low-density amorphous InGaZnO4 (5.24 g/cm³), Ga atom (bonded to 4 O; 3.10 Å from the defect) at interstitial H (charge +1; as a hydroxyl; nearest metals In at 2.6 Å, In at 2.7 Å, Ga at 3.0 Å, Ga at 3.1 Å and Zn at 3.1 Å); r2SCAN (remark: such values missed their lab check; a learned potential made the glass; the sign means little, as η is near 1); ⁷¹Ga quadrupole coupling constant (C_Q): 23.3 MHz; quadrupole asymmetry parameter η: 0.93